Computed values

- PtSSe (Se-Pt-S upward) stacked on GaS in the AbbA BcA configuration, sites lettered from the bottom, anions in capitals, strained to a common lattice: optB86b-vdW (remark: not checked against measurements; sensitive to the choice of valence shells) perpendicular distance between facing atomic planes of neighbouring layers 3.126 angstrom
- a parallel bilayer of CdI2-type ZnCl2 in AbC BcA stacking, sites lettered from the bottom, anions in capitals: r2SCAN+rVV10 perpendicular distance between facing atomic planes of neighbouring layers 3.097 angstrom, interlayer breathing mode of rigid layers 37.2 1/cm
- bilayer of PtSSe (S-Pt-Se from the bottom) on PtSe2 in AbC AcB stacking, sites lettered from the bottom, anions in capitals, strained to a common lattice: rev-vdW-DF2 (remark: not checked against measurements; sensitive to the choice of valence shells) perpendicular distance between facing atomic planes of neighbouring layers 2.767 angstrom
- parallel-stacked CdCl2 (top)/GaSe (bottom) bilayer in the AbbA BcA configuration, sites lettered from the bottom, anions in capitals, strained to a common lattice: rev-vdW-DF2 (remark: not checked against measurements; sensitive to the choice of valence shells) perpendicular distance between facing atomic planes of neighbouring layers 3.129 angstrom
- parallel CdI2-type ZnCl2-on-PtS2 bilayer, AbC AbC stacked, sites lettered from the bottom, anions in capitals, strained to a common lattice: rev-vdW-DF2 (remark: not checked against measurements) perpendicular distance between facing atomic planes of neighbouring layers 3.007 angstrom, potential step (top vacuum minus bottom vacuum) 211.1 mV, wavenumber of the rigid-layer shear mode 18.2 1/cm, interlayer breathing mode of rigid layers 31.7 1/cm
- AP-stacked CdI2-type PbBr2 bilayer in the AbC AcB registry, sites lettered from the bottom, anions in capitals: LDA (remark: not checked against measurements) perpendicular distance between facing atomic planes of neighbouring layers 2.765 angstrom, potential step (top vacuum minus bottom vacuum) -33.0 mV, wavenumber of the rigid-layer shear mode 14.8 1/cm, interlayer breathing mode of rigid layers 24.6 1/cm, ⟨φ⟩_top − ⟨φ⟩_bottom (layer averages of the electrostatic potential at the atoms) -36.9 mV